DFT results

formula	system	theory	remark	result
vapor-phase reaction between the acetylacetonato complex Rh(acac) and H2O yielding RhH(acac)(OH)	acac: acetylacetonate	PW6B95-D3(BJ)//ωB97X-D3(BJ)	the same calculation in ωB97M-V missed its lab check on activation energies; a ground state's spin is unsure	ΔH‡(298 K) relative to separated reactants on the triplet surface 68.1 kJ mol⁻¹
gas-phase reaction Si(CH3)3(OC(CF3)(CHC(CF3)(O))) → Si(CH2)(CH3)(OC(CF3)(CHC(CF3)(O))) + CH4	-	CCSD(T)//PBE0-D3(BJ)	the same calculation in ωB97M-V missed its lab check on main-group barriers	activation enthalpy of an individual reaction step at 298 K 353.3 kJ mol⁻¹
gas-phase ligand exchange via proton transfer IrF6 + (CH3)3CNH2 → Ir((CH3)3CNH)F5 + HF	-	ωB97M-V//ωB97X-D3(BJ)	this method missed its lab check on activation energies; strong spin-orbit coupling is left out	enthalpy of activation at 298 K (doublet pathway, from separated reactants) 35.0 kJ mol⁻¹
gas-phase reaction HN(CH3)2 + SiH(NH2)3 → H2 + Si(NH2)3(N(CH3)2)	second reactant: a molecular model of a hydride on nitride; surface modeled: silicon nitride	CCSD(T)//ωB97X-D3(BJ)	not checked against measurements	singlet TS enthalpy relative to isolated reactants (T = 298 K) 111.5 kJ mol⁻¹
the gas-phase reaction Ta(OMe)5 + SiH4 → TaH(OMe)4 + SiH3(OMe)	-	ωB97M-V//PBE0-D3(BJ)	not checked against measurements; the saddle lies below the separated products	single-step enthalpy barrier at 298 K from separated reactants 27.2 kJ mol⁻¹; single-step activation free energy from separated reactants at 298 K and 1 bar 77 kJ mol⁻¹; single-step activation free energy from separated reactants at 500 K and 1 bar 111 kJ mol⁻¹; single-step activation free energy from separated reactants at 700 K and 1 bar 145 kJ mol⁻¹
the gas-phase reaction Al(CH3CH(CH2)CH3)2(iPr-amd) → AlH(CH3CH(CH2)CH3)(iPr-amd) + CH3C(CH2)CH3	iPr-amd: N,N'-diisopropylacetamidinate	PBE0-D3(BJ)	the same calculation in ωB97M-V missed its lab check on main-group barriers	activation enthalpy of an individual reaction step at 298 K 180.6 kJ mol⁻¹; activation entropy at 298 K and 1 bar (one step) -14 J/(mol K)
gas-phase reaction WOCl4 + H2 → W(O)HCl3 + HCl	-	CCSD(T)//PBE0-D3(BJ)	not checked against measurements	single-step enthalpy barrier at 298 K from separated reactants 156.2 kJ mol⁻¹
gas-phase reaction Ni(dmap)2 + H2 → NiH(dmap) + Hdmap	dmap: 1-dimethylamino-2-propoxo	CCSD(T)//PBE0-D3(BJ)	not checked against measurements; the saddle lies below the separated products; a ground state's spin is unsure; the products need a change of spin; oxidative addition wasn't searched	single-step enthalpy barrier at 298 K from separated reactants 165.3 kJ mol⁻¹
gas-phase reaction Ge(hmds)2 + NH3 → Ge(NH2)(hmds) + SiMe3(NHSiMe3)	hmds: bis(trimethylsilyl)amido	PBE0-D3(BJ)	not checked against measurements; the barrier from the reactants' complex may be much higher	single-step enthalpy barrier at 298 K from separated reactants 20.6 kJ mol⁻¹; Eyring activation entropy of one step at 298 K and 1 bar, with separated reactants as reference -162 J/(mol K)
gas-phase protolysis Ir(EtCp)(chd) + CH3OH → Ir(CH3O)(chd) + EtCpH	EtCpH: 1-ethylcyclopentadiene, chd: 1,3-cyclohexadiene	ωB97M-V//ωB97X-D3(BJ)	this method missed its lab check on activation energies; the saddle lies below the separated products; part of the path wasn't followed, so the barrier may be higher	singlet TS enthalpy relative to isolated reactants (T = 298 K) 147.9 kJ mol⁻¹
the gas-phase abstraction Ru(EtCp)(dmpd) + H → Ru(cyclo[C(CH2CH2)CHCHCHCH])(dmpd) + H2	dmpd: 2,4-dimethylpentadienyl	PBE0-D3(BJ)//ωB97X-D3(BJ)	the same calculation in ωB97M-V missed its lab check on activation energies; the saddle lies below the separated products	enthalpy of activation at 298 K (doublet pathway, from separated reactants) 24.7 kJ mol⁻¹
gas-phase reaction Si(nPr)(OMe)3 + H2O → Si(nPr)(OH)(OMe)2 + MeOH	-	r²SCAN-D4//PBE0-D3(BJ)	not checked against measurements; the barrier from the reactants' complex may be much higher	single-step enthalpy barrier at 298 K from separated reactants 82.9 kJ mol⁻¹
gas-phase reaction WCl5 + SiH4 → WHCl4 + SiH3Cl	-	PBE0-D3(BJ)	not checked against measurements; spin-orbit coupling is treated only roughly	single-step enthalpy barrier at 298 K from separated reactants 52.3 kJ mol⁻¹; Eyring activation entropy of one step at 298 K and 1 bar, with separated reactants as reference -140 J/(mol K)
the gas-phase reaction SiH3OCH(CH3)2 → CH3C(CH3)O + SiH4	-	r²SCAN-D4//PBE0-D3(BJ)	the same calculation in ωB97M-V missed its lab check on main-group barriers	activation enthalpy of an individual reaction step at 298 K 261.8 kJ mol⁻¹
gas-phase oxidative addition of H2 to IrH(CO)3 to form IrH3(CO)3	-	PW6B95-D3(BJ)//ωB97X-D3(BJ)	the same calculation in ωB97M-V missed its lab check on activation energies	singlet TS enthalpy relative to isolated reactants (T = 298 K) 3.3 kJ mol⁻¹
vapor-phase conversion of TaF5 and SiH(CH3)3 into TaHF4 and SiF(CH3)3 by exchange of ligands	-	PBE0-D3(BJ)//ωB97X-D3(BJ)	not checked against measurements	singlet TS enthalpy relative to isolated reactants (T = 298 K) 45.4 kJ mol⁻¹